First-principles data

The etch step (*Ge)2GeCl2 + Cl(g) → (*Ge)GeCl3 + *Ge• (Cl• breaking the Ge-Ge back bond; once the site has reacted with 1 HCl) on Ge(111) whose top-layer Ge atoms each carry one H (1.25 nm² cell) was studied in rev-vdW-DF2//r²SCAN+rVV10 (remark: r2SCAN+rVV10 missed its lab check on barriers; a barrierless path may exist; its electronic state is in doubt; semilocal DFT tends to lower or remove radicals' barriers), where its activation barrier relative to the initial state equals -0.01 eV, its activation energy of the reverse reaction equals 0.08 eV and its max_(i<j) (Ej − Ei) along the reaction path equals 0.00 eV.
Within binary-encounter-Bethe (BEB) theory on G0W0 levels//ωB97X-D3(BJ), gaseous FeF (name: iron monofluoride) (remark: not checked against measurements; a ground state's spin is unsure) is found to have a total electron impact ionisation cross-section at 70 eV of 4.99 Å², a total electron impact ionisation cross-section at 100 eV of 5.13 Å², a total electron impact ionisation cross-section at 200 eV of 4.61 Å², a total electron impact ionisation cross-section at 500 eV of 3.10 Å² and a total electron impact ionisation cross-section at 1000 eV of 2.00 Å².
Within HSE06 on r²SCAN geometries, an O atom (neighbours Ga at 1.89 Å (which has 4 O), Ga at 1.89 Å (3 O), Zn at 1.97 Å (4 O); 3.04 Å from the defect) at an O vacancy (charge +1; the missing O was bonded to 2 Ga and 1 Zn; nearest metals Ga at 1.8 Å, Zn at 1.9 Å, Ga at 2.2 Å, Ga at 2.7 Å and Zn at 3.3 Å) in amorphous Ga-Zn-O with Ga:Zn = 2:1 (remark: not checked against measurements; a learned potential made the glass; this form is never the stable one in HSE06) is found to have a contact hyperfine parameter for O-17 of -41.3 MHz, a ¹⁷O hyperfine principal value (smallest in magnitude) of -31.0 MHz, a principal ¹⁷O HFCC (middle in magnitude) of -31.3 MHz and a largest-magnitude principal value of the ¹⁷O hyperfine tensor of -61.6 MHz.
The (Ga(Al) + V(O)) complex in α-Al2O3 (R-3c) (in its lowest form at each charge) was studied in HSE06 (remark: the supercell may bias an open shell's anisotropy; not checked against measurements), where its (0/-1) charge transition level above the VBM at -1.5% hydrostatic volume change equals 7.313 eV, its (0/-1) charge transition level above the VBM at +1.5% hydrostatic volume change equals 7.076 eV, its Fermi level above EV at which the stable charge state changes between 0 and -1, with -2% biaxial strain in the (001) plane equals 7.169 eV, its Fermi level above EV at which the stable charge state changes between 0 and -1, with +2% biaxial strain in the (001) plane equals 6.839 eV, its (0/-1) charge transition level above the VBM at -1% strain under uniaxial stress along [100], most favorable defect orientation equals 7.164 eV and its (0/-1) charge transition level above the VBM at +1% strain under uniaxial stress along [100], most favorable defect orientation equals 7.132 eV.
Re on Si's site in β-Si3N4 (P63/m) (charge +1, spin 1, about Cs symmetry, nucleus: Si with 4 N at 1.73 to 1.76 Å, 3.25 Å from the atom with the most spin, mean of 2 alike) was studied in r²SCAN on HSE06 geometries, where its spin density integrated over the atom's Voronoi cell equals 0.015 electrons.
Within rev-vdW-DF2, SiHCl2 adsorbed on Co/Si-terminated CoSi(100) precovered with 3.2 Me-amd per nm² (1.56 nm² cell, Me-amd: N,N'-dimethylacetamidinate) (remark: this method missed its lab check on clean surfaces; the layer has a lower arrangement that the search missed) is found to have a formation energy relative to HCl(g), SiH4(g) and H2(g) of -2.15 eV.
Within r²SCAN molecular dynamics, the recoil ejection of H from the surface of Si0.5Ge0.5(100)-(2×1):H surface with one H bonded to each dimer atom (kick along the outward normal to the H atom, which has 1 H-Si bond to the surface and lies 0.08 Å below the highest atom, 1.22 nm² cell at 0 K, one trajectory after a recoil of 3.707 eV) is found to have a H kinetic energy perpendicular to the surface at 2.13 fs of 2.62 eV, a H kinetic energy perpendicular to the surface at 4.91 fs of 1.23 eV, a H kinetic energy perpendicular to the surface at 9.06 fs of 0.54 eV and a H kinetic energy perpendicular to the surface at 14.97 fs of 0.26 eV.
The etch step *ZnF2 + HF(g) → *ZnF2-F + H (on 1 O), where F is shared with Zn and Zn (HF splitting its H-F bond) on fluorinated wurtzite ZnO(0001), with 5.6 bridging F per nm² (1.08 nm² cell) was studied in r²SCAN+rVV10 (remark: not checked against measurements; the polar slab has an unscreened field), where its pre-reaction adsorption energy (negative = favorable) equals -1.02 eV and its reaction energy ΔEr (product relative to isolated reactants) equals -1.02 eV.
the gas-phase dissociative ionization e⁻ + Si(OMe)3(dmae) → Si(OMe)2(dmae)⁺ + OCH3 + 2 e⁻ (dmae: 2-dimethylaminoethoxo) was studied in ωB97M-V//ωB97X-D3(BJ) (remark: not checked against measurements), where its 0 K thermochemical threshold energy equals 8.93 eV.
Within PBEsol, a triangular Co island of 15 atoms on the (0001) surface of Co (P63/mmc) (unreconstructed, one layer high on the crystal's own sites, 6×6 cell, bounded by A steps (square microfacets)) is found to have an energy released on atomic relaxation of 0.55 eV, an average bond distance d_avg within the island of 2.421 angstrom, an average vertical distance above the clean terrace plane of 1.87 angstrom and a mean magnetic moment of the island's atoms of 1.8 Bohr magnetons.
The band of the Si-O stretch of OH bonded to Si (the lower in wavenumber of 2 such; 3 modes per cell) at the reacting site before the step O-H* + HfCl4 → O-HfCl3* + HCl on α-quartz SiO2(10-10) with 7.6 vicinal silanols per nm² (1.3 nm² cell) was studied in r²SCAN+rVV10 (remark: not checked against measurements), where its infrared intensity I⊥ (per cell, field perpendicular to the surface plane) equals 28 km/mol.
Within ωB97X-D3(BJ), the reactant complex (RC) for the ligand-exchange reaction AlHCl2 + BH3 → AlH2Cl + BH2Cl in the gas phase (singlet) is found to have a distance between the Al and Cl atoms whose bond is broken in the reaction of 2.07 angstrom, a MBO(Al–Cl) for the bond broken during the reaction of 1.26, a distance between the B and H atoms whose bond is broken in the reaction of 1.29 angstrom, a MBO(B–H) for the bond broken during the reaction of 0.50, an Al-H bond distance (bond that forms during the reaction) of 1.73 angstrom and an Al-H MBO (bond formed on reaction) of 0.45.
Within DD-PBE0 on HSE06 geometries, P(Si) in zircon (ZrSiO4) (charge -2, spin 1/2, about C1 symmetry, nucleus: P with 3 O at 1.65 to 1.83 Å and 1 Si at 2.45 Å, part of the defect and with the most spin) (remark: this charge is never the stable one) is found to have a spin density integrated over the atom's Voronoi cell of 0.495 electrons.
the reaction SiH3Cl* → SiH3* + Cl* on Si-terminated PtSi(011) (axes b < a < c) precovered with 3.8 CH3 per nm² (1.58 nm² cell) was studied in r²SCAN+rVV10//rev-vdW-DF2 (remark: the same calculation in rev-vdW-DF2 missed its lab check on clean surfaces' barriers), where its activation energy from the adsorbed reactant equals 0.51 eV, its reverse Ea relative to isolated adsorbed products equals 2.15 eV, its apparent activation barrier, referenced to the gas-phase reactant equals 0.12 eV and its ΔETS relative to the clean surface (gas-phase reference for both) equals 0.05 eV.
The recoil ejection of HF from the surface of surface of amorphous HfO2, initially bare, with 10.0 HF per nm² added (kick along the outward normal to the group HF as a whole, which has 1 F-Hf bond to the surface and whose F lies 1.84 Å below the highest atom, 1.19 nm² cell at 0 K, one trajectory after a recoil of 1.57 eV) was studied in r²SCAN molecular dynamics (remark: may be off, as the trajectory didn't conserve energy well; a learned potential made the glass), where its maximum attractive force on the departing HF equals 0.66 eV/Å, its vertical displacement of HF at maximum force equals 1.55 angstrom, its θ of ejected HF (from the normal, on clearing the surface) equals 48 degrees, its E∥ of HF as it clears the surface equals 0.19 eV, its kinetic energy of HF in its center-of-mass frame as it clears the surface equals 0.02 eV and its kinetic energy of the substrate when the HF group clears the surface equals 0.21 eV.
Within PBEsol on HSE06 geometries, Ti(Ga) in zinc-blende GaAs (F-43m) (charge -1, spin 1, about Td symmetry, nucleus: Ti with 4 As at 2.54 Å, part of the defect and with the most spin) is found to have a spin density integrated over the atom's Voronoi cell of 1.484 electrons.
Within HISS, a V_O–NH complex near the o-Hf0.5Zr0.5O2(100)/a-SiO2 interface (0.3 Å into the orthorhombic Hf0.5Zr0.5O2 from interface 1) (remark: one site in one model; a metastable level in HSE06; a nearby site is lower; a lower state of another sort isn't counted; includes a wider rearrangement of the stack; its depth differs with its charge; the same calculation in HSE06 missed its lab check) is found to have an E(+2/+1) − Ev, orthorhombic Hf0.5Zr0.5O2 of 2.74 eV.
Within transition-state theory on r²SCAN+rVV10, the etch step Br2(g) → Br (on a further H) + Br (on a further Si), with the surface's Si-Si and Si-H parted, which frees HBr, with the surface's Si-H formed (the first reaction of Br2 near the Si-Si back bond of (*Si)2SiBr2; once the site has reacted with 1 HBr) on Si(111), with one H on each top Si atom (1.15 nm² cell) (remark: this method missed its lab check on barriers; another bond may react more easily) is found to have a log10 of the reaction rate per free site (s⁻¹) from the gas at 1 Torr and 25 °C of -5.3, a log10 of the reaction rate per free site (s⁻¹) from the gas at 1 Torr and 250 °C of -2.2, a log10 of the reaction rate per free site (s⁻¹) from the gas at 1 Torr and 600 °C of -0.5, a log10 of the kinetic constant in s⁻¹ for the adsorbed molecule passing over the barrier at 25 °C of -1.0, a log10 of the kinetic constant in s⁻¹ for the adsorbed molecule passing over the barrier at 250 °C of 4.6 and a log10 of the kinetic constant in s⁻¹ for the adsorbed molecule passing over the barrier at 600 °C of 7.6.
An N atom (in H3NSi3; bonded to 3 Si, and to Pt of the surface) of reacted trisilylamine (split into H3NSi3 (on Pt) and 6 × H (on Pt)) on bare Pt(111) slab (coverage 0.94 per nm²) was studied in r²SCAN ΔSCF on r²SCAN+rVV10 geometries (remark: its lab check passed, but had no case like this; other products may be lower), where its N 1s binding energy (referenced to the Fermi level, calibrated to one measured line) equals 397.00 eV.
single-atom C on monolayer h-BN was studied in transition-state theory on rev-vdW-DF2 with r²SCAN+rVV10's prefactor (remark: the same calculation in r2SCAN+rVV10 missed its lab check on barriers; the adatom is metastable, as it's lower once it enters or rearranges the surface; assumes that the spin changes freely along the path), where its single-path hopping rate in the most favourable direction at 25 °C equals 220000 s⁻¹, its single-path hopping rate in the most favourable direction at 100 °C equals 6.4e+06 s⁻¹, its single-path hopping rate in the most favourable direction at 250 °C equals 2.9e+08 s⁻¹ and its single-path hopping rate in the most favourable direction at 400 °C equals 2.4e+09 s⁻¹.
An O atom (bonded to 4 In at 2.07 to 2.30 Å) (the lower in coupling of 2 such) in amorphous In2O3 (defect-free, quenched sample 5) was studied in LAK on r²SCAN geometries (remark: such values missed their lab check; a learned potential made the glass), where its NQCC C_Q for ¹⁷O equals -2.90 MHz.
Within PBEsol ΔSCF on HSE06 geometries, an O atom (bonded to 3 Al at 1.77 to 1.78 Å; 3.8 Å into the amorphous Al2O3 from the interface) in a stack of orthorhombic HfO2(100)/amorphous Al2O3 stack (remark: atoms' shifts narrowly missed their lab check; one small model of the interface) is found to have an O 1s binding energy shift relative to the average inside the amorphous Al2O3 of 0.53 eV, an initial-state (IS) term of the O 1s core-level shift (CLS) with the mean line inside the amorphous Al2O3 taken as zero of 0.38 eV and an electronic relaxation contribution to the O 1s BE shift from the average over interior oxygen atoms of the amorphous Al2O3 of 0.15 eV.
Within rev-vdW-DF2, the reaction Ni(tmeda)Cl* + AlH3Cl* → NiH(tmeda)Cl* + AlH2Cl* on Al-terminated Ni2Al3(10-11) (tmeda: tetramethylethylenediamine) (remark: this method missed its lab check; the barrier may be far too high, as the path may not begin at the reactant's lowest pose; only an estimate, as no saddle converged) is found to have a transition-state energy relative to the separately adsorbed reactants of 0.57 eV.
An In atom (with a share of the trapped electrons; neighbours O at 2.11, 2.18, 2.22 and 2.32 Å; nearest metal In at 2.96 Å; 2.6 Å from the defect) at interstitial H (charge -1; as a hydroxyl; nearest metals Ga at 2.4 Å, In at 2.5 Å, In at 2.6 Å, Ga at 3.1 Å and In at 3.2 Å) in amorphous In-Ga-O with In:Ga = 1:1 was studied in r²SCAN ΔSCF (remark: not checked against measurements; a learned potential made the glass; metals trap two of the electrons, and in HSE06 such forms are almost never as stable as charge +1; includes a lasting rearrangement of the glass; without the cell's charged background, about 0.2 eV higher per unit of positive charge), where its ΔEB(In 3d) with respect to the pristine-film In average equals -0.28 eV.
ZrCl4 adsorbed on fluorinated MgO(111), with 13.1 bridging F per nm² (coverage 1.09 per nm², intact) was studied in rev-vdW-DF2//r²SCAN+rVV10 (remark: not checked against measurements), where its E_ads (negative for stable adsorption) equals -0.31 eV.
Within CCSD(T) with measured sublimation enthalpies, the overall reaction WF6(g) + (3/2) SiH2I2(g) = W(s) + (3/2) SiF4(g) + 3 HI(g) is found to have a ΔH_rxn(298 K) of -4.54 eV.
Within HSE06, V_Ge near the SiO2/Si0.5Ge0.5(001) interface with Si0.5Ge0.5 coherently strained to Si (2.0 Å into the Si0.5Ge0.5 from interface 2, at a site bonded to 1 Ge + 3 Si) (remark: one site in one model; the defect moves or rebonds away from this site) is found to have a net spin moment of the cell at charge 0 of 0.00 Bohr magnetons and a closest Si–Si distance across the vacancy at charge 0 of 2.38 angstrom.
An ordered monolayer of the carboxylic acid C12H22O2 (R-COOH → RCOO* + H*, R = undec-10-enyl, H* on a surface anion) on bare monoclinic WO3(001) (3.69 molecules per nm², 2 per cell) was studied in r²SCAN+rVV10 on rev-vdW-DF2 geometries (remark: this kind of calculation missed its lab check; such changes were mostly too negative; protons moved, so the layer isn't quite the equation's product), where its work function shift relative to the uncoated surface, from the vacuum potential step in the absence of band bending equals -1.55 eV.
Within LAK on r²SCAN geometries, an In atom (bonded to 5 O at 2.05 to 2.22 Å) in amorphous multicomponent oxide with In, Ga and Zn cations in a mole ratio of 3:2:1 (defect-free, quenched sample 4) (remark: such values missed their lab check, which had only other elements; a learned potential made the glass) is found to have a ¹¹⁵In C_Q of 233 MHz.
[Hf(C5H7O2)2(OH)2(H2O)] (solvent: water) (pentagonal bipyramidal, singlet, ligand bound by 4 carbonyl O; ligand, in any protonation state: acetylacetonate) was studied in B3LYP-D4/C-PCM with no outer waters, where its harmonic frequency of the highest-energy normal mode equals 3839 cm-1.
Al-doped diamond (Fd-3m) with [Al] = 2.8×10²¹ cm⁻³ (1.56 at.% on C sites) (periodic array of neutral dopants, at the undoped r2SCAN lattice, no spin-orbit coupling) was studied in HSE06 on r²SCAN geometries (remark: not checked against measurements), where its theoretical Eg (undoped host) equals 5.295 eV.
Ir on Mg's site in Mg3CdTe4 (P-43m) (an ordered alloy) was studied in DD-RSH-CAM, where its Ir–Te nearest-neighbour bond length for charge +2 equals 2.54 angstrom, its off-centre displacement of the Ir atom at charge +2 equals 0.11 angstrom, its Ir–Te nearest-neighbour bond length for charge +1 equals 2.60 angstrom, its off-centre displacement of the Ir atom at charge +1 equals 0.02 angstrom, its Ir–Te nearest-neighbour bond length for charge 0 equals 2.68 angstrom and its off-centre displacement of the Ir atom at charge 0 equals 0.01 angstrom.